formula & symmetry & case & theory & remark & rhodium-103 principal hyperfine constant smallest in magnitude [MHz] & intermediate-magnitude principal value of the ¹⁰³Rh hyperfine tensor [MHz] & principal component of the ¹⁰³Rh A tensor largest in absolute value [MHz] & core-polarization part of the isotropic ¹⁰³Rh hyperfine coupling [MHz] \\
\hline
hafnium zirconium oxide (HfZrO4) & Pc & Rh_{Hf} defect, polar orthorhombic phase, Hf and Zr in alternate (001) planes, charge +1, spin 1, about C1 symmetry, nucleus: Rh with 6 O at 1.80 to 2.07 Å, part of the defect and with the most spin & hybrid DFT (HSE06) & transition-metal guests' couplings missed their lab check; the orbital term is left out, and may be large & 16.8 & 45.6 & 50.9 & 12.0 \\